Calculated properties

| compound | symmetry | theory | calculated E$_g$ (G0W0, no excitonic correction) [eV] |
|---|---|---|---|
| cubic KBaBiWO$_6$ | F$\bar{4}$3m | G0W0 from r2SCAN, before the exciton | 3.31 |
| AlSbO3 | R3m | G0W0 from r2SCAN, before the exciton | 4.88 |